We ran hybrid DFT (HSE06) on I incorporated on the S sublattice (IS) in tungstenite (WS2) (#194) (remark: a charge may not be stable; this method missed its lab check) and found that its transition level above valence band (0/-1) is 1.56 eV and its transition level below conduction band (0/-1) is 0.03 eV.